{"compound": "H-terminated Si₀.₇₅Ge₀.₂₅(001)-(2×1), pseudomorphically strained to Si (−1.0%)", "system": "reaction H* + H* → H2(g) (recombinative desorption) at the two atoms of one dimer (Si-H and Si-H), 2.36 nm² slab cell", "method": "transition-state theory on RPBE//r2SCAN+rVV10", "remark": "r2SCAN+rVV10 missed its lab check on barriers; one random arrangement of the alloy", "lg(k/s⁻¹) at 400 °C": -4.9, "lg(k/s⁻¹) at 600 °C": -0.7, "lg(k/s⁻¹) at 800 °C": 1.9, "lg(k/s⁻¹) at 1000 °C": 3.8}
{"compound": "4H-SiC(0001) with bilayer-height steps and H termination away from the reaction site", "system": "reaction F* + H* → HF(g) (recombinative desorption) at two neighbouring atoms of a step's edge (C-F and C-H), 2.62 nm² slab cell", "method": "transition-state theory on RPBE//r2SCAN+rVV10", "remark": "r2SCAN+rVV10 missed its lab check on barriers; a higher saddle may lie on the way; a spin crossing wasn't calculated; other bonds change too; the surface rearranged as it relaxed", "lg(k/s⁻¹) at 1100 °C": 4.2, "lg(k/s⁻¹) at 1350 °C": 5.9, "lg(k/s⁻¹) at 1600 °C": 7.0}
{"compound": "clean TiO₂(110) (rutile)", "system": "etch step *OH + *OH → *O + H2O(g) (H2O forming from OH and a neighbouring OH; once the site has reacted with 2 HF), lateral cell area of 1.15 nm²", "method": "transition-state theory on ωB97M-V//r2SCAN+rVV10", "remark": "not checked against measurements; sensitive to the slab's thickness; the initial surface may have a lower form; the products lie above the transition state", "log10[k(25 °C)/s⁻¹] for crossing the barrier": -12.0, "log10[k(250 °C)/s⁻¹] for crossing the barrier": -1.2, "log10[k(600 °C)/s⁻¹] for crossing the barrier": 4.4}
{"compound": "Ti(0001) with 0.8 I per nm² on its terrace", "system": "etch step *TiI + *I → TiI2(g) (the Ti is an adatom, and takes I from the terrace), 1.19 nm² cell", "method": "transition-state theory on r2SCAN+rVV10", "remark": "not checked against measurements; r2SCAN+rVV10's magnetism here may be an artefact; the products lie above the transition state; the saddle may be that of another motion", "log10[k(25 °C)/s⁻¹] for crossing the barrier": 10.6, "log10[k(250 °C)/s⁻¹] for crossing the barrier": 11.3, "log10[k(600 °C)/s⁻¹] for crossing the barrier": 11.7}
{"compound": "a-SiO₂ with Si-CH₃ species at an areal density of 4.1 nm⁻²", "system": "etch step (*O)3Si(CH3) + HF(g) + HF(g) → (*O)2SiF(CH3) + *OH + HF(g) (HF breaking the Si-O back bond, with a second HF as the proton's relay), at the silicon atom originally bound to oxygen at 1.61, 1.64 and 1.66 Å and to carbon at 1.84 Å, with the 1.66 Å bond being cleaved, 1.45 nm² slab model", "method": "transition-state theory on rev-vdW-DF2//r2SCAN+rVV10", "remark": "r2SCAN+rVV10 missed its lab check on barriers; may include the release of crowding strain; one patch of a glass that a learned potential made; one site of one small amorphous model", "base-10 logarithm of the first-order rate constant in s⁻¹ for reaction of the adsorbed reactant at 25 °C": -4.6, "base-10 logarithm of the first-order rate constant in s⁻¹ for reaction of the adsorbed reactant at 250 °C": 2.0, "base-10 logarithm of the first-order rate constant in s⁻¹ for reaction of the adsorbed reactant at 600 °C": 5.4}
{"compound": "clean AlN(10-10)", "system": "reaction N2H4(g) → N2H3* + H* (dissociative adsorption; N2H3 goes to the Al atom and H to the N atom) at two bonded surface atoms (bare Al and bare N), 1.23 nm² cell", "method": "transition-state theory on r2SCAN+rVV10", "remark": "this method missed its lab check on barriers", "log₁₀ of the first-order rate constant for reaction from the adsorbed state, in s⁻¹, at 1100 °C": 11.7, "log₁₀ of the first-order rate constant for reaction from the adsorbed state, in s⁻¹, at 1350 °C": 11.9, "log₁₀ of the first-order rate constant for reaction from the adsorbed state, in s⁻¹, at 1600 °C": 12.1}
{"compound": "Si(111) terminated with one H per outermost Si atom", "system": "etch step (*Si)SiF3 → *SiF + SiF2(g) (SiF2 leaving), lateral cell area of 1.15 nm²", "method": "transition-state theory on ωB97M-V//r2SCAN+rVV10", "remark": "r2SCAN+rVV10 missed its lab check on barriers; the products lie above the transition state", "log10[k(25 °C)/s⁻¹] for crossing the barrier": -22.3, "log10[k(250 °C)/s⁻¹] for crossing the barrier": -7.0, "log10[k(600 °C)/s⁻¹] for crossing the barrier": 1.1}
{"compound": "clean Si(001)-(2×1) with its surface layer replaced by Ge", "system": "reaction P (adatom) + Ge (top layer) → P (top layer) + Ge (adatom) (an adatom's exchange into the top layer), 2.36 nm² slab cell", "method": "transition-state theory on r2SCAN+rVV10", "remark": "not checked against measurements", "lg(k/s⁻¹) at 400 °C": 7.1, "lg(k/s⁻¹) at 600 °C": 8.4, "lg(k/s⁻¹) at 800 °C": 9.2, "lg(k/s⁻¹) at 1000 °C": 9.8}